* BiSbTe3 (space group P2/m), Re on Sb's site, an ordered alloy: DD-RSH-CAM d$_{min}$(Re–Te), q = +1 2.76 angstrom, Re off-site displacement, q = +1 0.22 angstrom, d$_{min}$(Re–Te), q = 0 2.72 angstrom, Re off-site displacement, q = 0 0.20 angstrom